Simulation summary

When a Si atom (bonded to 4 F, and to O of the surface) of intact adsorbed SiF4 on hydroxylated m-HfO2(001) at a bridging OH coverage of 7.6 nm⁻² (coverage 0.95 per nm²) is calculated with PBEsol ΔSCF on r2SCAN+rVV10 geometries (remark: its lab check passed, but had no case like this), the Si 2p3/2 BE (vs. E_vac of the adsorbate-free surface, one-point calibration to experiment) is 108.42 eV.

When the elementary step CH2CCHC* → CH2C* + CHC* on Ir(111) at an N precoverage of 3.9 nm⁻² (1.03 nm² cell) is calculated with RPBE//rev-vdW-DF2, the forward activation barrier from the adsorbed reactant is 1.46 eV, the Ea of the reverse step, with the products adsorbed apart as the reference is 1.06 eV and the transition-state destabilization relative to the clean surface, both energies referenced to the gas (positive = less stable) is 0.85 eV.

When an O atom (bonded to 2 In and 2 Zn; 3.63 Å from the defect) at an O vacancy (charge 0; the missing O was bonded to 3 In and 1 Zn; nearest metals In at 1.7 Å, Zn at 1.9 Å, In at 2.5 Å, In at 2.6 Å and In at 3.2 Å) in amorphous In-Ga-Zn oxide (In:Ga:Zn = 2:1:3) is calculated with LAK on r2SCAN geometries (remark: such values missed their lab check; a learned potential made the glass; includes a lasting rearrangement of the glass), the C_Q(¹⁷O) is -2.81 MHz.

We ran ωB97M-V/SMD//B3LYP-D4 on the aqueous cleavage of the Sc-N bond of ScCl2(H2O)-NHSc(OH)2(H2O) (a cluster model of ScN) by H2O2 (keeping its O-O bond) (3 further explicit waters, etchant at 1 mol/L, a path on which the metal first binds the new group) (remark: this method missed its lab check; in ωB97M-V/SMD it lies below a neighboring minimum, so is no barrier from that side; includes the metal's uptake of water; the metal may hold too few waters; forms with a further bridge, which can be much lower, were left out) and found that its Gibbs energy ΔG of transition state 2 (transfer of hydrogen) relative to the infinitely separated reactants at 25 °C is -107.5 kJ/mol.

When an intermediate of the gas-phase ligand exchange Ni(EtCp)2 + AlCl3 → Ni(EtCp)Cl + Al(EtCp)Cl2 (triplet, with both the old and the new bonds) is calculated with PBE0-D3(BJ)//ωB97X-D3(BJ) (remark: not checked against measurements), the H − H(separated reactants) at 298 K is -75.6 kJ/mol.

We ran r2SCAN on r2SCAN+rVV10 geometries on a surface Ti atom (bonded to 9 Ti, and to 2 Cl and Mo of the adsorbate; level with the adsorbate-free surface's top heavy atom; one of 2 alike) beside the adsorbed product of the step MoCl5 → MoCl4* + Cl* on Ti(0001) (clean surface) (coverage 0.84 per nm²) (remark: the product may have lower forms) and found that its atoms-in-molecules (AIM) charge on Ti in the ground state is 0.55 e, its Bader charge on core-ionised Ti, counting the hole's positive charge is -0.19 e and its peak-to-peak variation of the initial-state titanium 2p3/2 shift among like atoms is 0.17 eV.

When an O atom (in C7H9O3Ru; bonded to 2 O) of the adsorbed product of the step O-Ru(EtCp)* + O3 → O-Ru(EtCpO3)* (earlier: Ru(EtCp)(dmpd) binds at O-H and loses dmpd as Hdmpd; dmpd = 2,4-dimethylpentadienyl) on α-cristobalite SiO2(101) slab with single (Q3) silanols at a coverage of 4.9 nm⁻² (coverage 0.61 per nm²) is calculated with r2SCAN on r2SCAN+rVV10 geometries (remark: the product may have lower forms), the atoms-in-molecules (AIM) charge on O in the ground state is -0.06 e.

When the (101) face of gallia (Ga2O3) (space group #12) (β-gallia-type structure, axes b < c < a, β = 104°, 16.4 Å slab, relaxed in the 1×1 cell, a corrugated cut whose sides interlock by 1.27 Å, with Ga outermost on both sides, for the O atom 0.36 Å below the outermost atom) is calculated with r2SCAN (remark: may depend on the slab's thickness; the clean faces are a reconstruction, which may need heat to form), the z − z_bulk (z along the outward surface normal) is 0.01 Å, the magnitude of the lateral shift from the unrelaxed bulk position is 2.07 Å, the partial charge from Bader analysis is -1.20 e and the shortest oxygen-gallium distance is 1.773 Å.